Calculated properties

r²SCAN predicts that Hf(Sc) in Sc₂AgZn (space group P4/mmm, tetragonal) (1 in 16) has an a-axis lattice constant of 3.378 Å, a length of lattice vector c of 6.702 Å, an average distance from the dopant site to its 14 nearest neighbors of 3.102 Å and a change in average atomic volume of -0.190 %.